## hydroxylated (1̄11) face of monoclinic-phase HfO₂ bearing 2.3 terminal and 2.3 bridging OH groups per square nanometer, surface Hf atom (bonded to 6 O, and to F of the adsorbate; 1.7 Å below the adsorbate-free surface's top heavy atom; Hf-O 2.12 to 2.26 Å, Hf-adsorbate F 1.97 Å; one of 2 alike) beside reacted NF3 (split into FN (on O) and 2 × F (on Hf)), coverage 0.76 per nm²
r2SCAN ΔSCF on r2SCAN+rVV10 geometries results
remark: its lab check passed, but had no case like this; its calibration, in a metal, may not carry over; other products may be lower; less sure for a transition metal in a compound
core-level Hf 4f7/2 binding energy (from the vacuum level of the adsorbate-free surface, calibrated to one measured line): 21.37 eV